Simulation summary

At the r²SCAN+rVV10 level, the removal of one surface atom as AlF3(g) on bare Al(111) following fluorine adsorption, 14.5 × 10¹⁴ cm⁻² F added (A = 0.83 nm² per surface cell) (remark: not checked against measurements; a rebuilt layer, which a real surface needn't reach; an upper bound) shows a removal energy (at the easiest site found, with any ligands taken from the surface) of 2.73 eV.

According to RPBE//r²SCAN+rVV10, the removal of one surface atom as SiBr2(g) on bare buckled-dimer Si(100), p(2×2) cell, following HBr adsorption to 5.1 × 10¹⁴ molecules cm⁻² (A = 1.18 nm² per surface cell) (remark: not checked against measurements; a rebuilt layer, which a real surface needn't reach; an upper bound) has a removal energy (at the easiest site found, with any ligands taken from the surface) of 1.98 eV.

According to RPBE//r²SCAN+rVV10, the removal of one surface atom as SiCl4(g) on (10-10) face of beta-Si3N4, initially unpassivated, after 3.0 N per square nanometer are each substituted with 3 Cl (A = 1.32 nm² per surface cell) (remark: not checked against measurements; a rebuilt layer, which a real surface needn't reach; an upper bound; this coverage is unstable against its neighbours, or a lower structure was missed) has a removal energy (at the easiest site found, with any ligands taken from the surface) of 3.67 eV.

At the rev-vdW-DF2//r²SCAN+rVV10 level, the removal of one surface atom as InH(g) on InP(110) slab, initially bare, with H surface coverage of 5.4 atoms per square nanometre (A = 1.47 nm² per surface cell) (remark: not checked against measurements; an upper bound) shows a removal energy (at the easiest site found, with any ligands taken from the surface) of 3.57 eV.

At the rev-vdW-DF2//r²SCAN+rVV10 level, the removal of one surface atom as WCl4(g) on bare W(110) following chlorine adsorption, 7.1 × 10¹⁴ cm⁻² Cl added (A = 0.85 nm² per surface cell) (remark: not checked against measurements; an upper bound) shows a removal energy (at the easiest site found, with any ligands taken from the surface) of 9.04 eV.

According to rev-vdW-DF2//r²SCAN+rVV10, the removal of one surface atom as RuO2Cl2(g) on Ru(0001) slab with a (2×2) O_hcp adlayer at ¼ ML and 7.9 added Cl adatoms per nm² (A = 1.01 nm² per surface cell) (remark: not checked against measurements; an upper bound) has a removal energy (at the easiest site found, with any ligands taken from the surface) of 6.05 eV.

At the r²SCAN+rVV10 level, the removal of one surface atom as CuCl(g) on bare Cu(100) following chlorine adsorption, 3.9 × 10¹⁴ cm⁻² Cl added (A = 1.01 nm² per surface cell) (remark: not checked against measurements; an upper bound) shows a removal energy (at the easiest site found, with any ligands taken from the surface) of 4.59 eV.

At the RPBE//r²SCAN+rVV10 level, the removal of one surface atom as IrCl2(g) on Ir(111), with a quarter layer of O in fcc hollows (2×2), after adsorbing 11.8 Cl per nm² (A = 1.02 nm² per surface cell) (remark: not checked against measurements; a rebuilt layer, which a real surface needn't reach; an upper bound; its electronic state is in doubt; r2SCAN+rVV10's magnetism here may be an artefact) shows a removal energy (at the easiest site found, with any ligands taken from the surface) of 2.66 eV.

At the HSE06//r²SCAN+rVV10 level, the removal of one surface atom as SiO(g) on Si0.5Ge0.5(100)-(2×1), with one Cl on each dimer atom, after adsorbing 1.6 O per nm² (1.23 nm² cell) (remark: not checked against measurements; a rebuilt layer, which a real surface needn't reach; an upper bound; one random arrangement of the alloy) shows a removal energy (at the easiest site found, with any ligands taken from the surface) of 4.61 eV.

According to rev-vdW-DF2//r²SCAN+rVV10, the removal of one surface atom as AlF3(g) on AlN(10-10), with one F on each top Al and one H on each top N, after adsorbing 1.1 HF per nm² (A = 0.93 nm² per surface cell) (remark: not checked against measurements; an upper bound) has a removal energy (at the easiest site found, with any ligands taken from the surface) of 3.79 eV.

According to rev-vdW-DF2//r²SCAN+rVV10, the removal of one surface atom as ZnF2(g) on reconstructed fluorinated wurtzite ZnO(10-10) surface bearing F, after replacement of 3.0 O atoms per nm² with 2 F each (A = 1.34 nm² per surface cell) (remark: not checked against measurements; a rebuilt layer, which a real surface needn't reach; an upper bound) has a removal energy (at the easiest site found, with any ligands taken from the surface) of 2.59 eV.

At the rev-vdW-DF2//r²SCAN+rVV10 level, the removal of one surface atom as H2O(g) on hydroxylated monoclinic ZrO2(-111), with 4.5 bridging OH per nm², after adsorbing 1.5 HF per nm² (1.33 nm² cell) (remark: not checked against measurements; a rebuilt layer, which a real surface needn't reach; an upper bound) shows a removal energy (at the easiest site found, with any ligands taken from the surface) of 1.10 eV.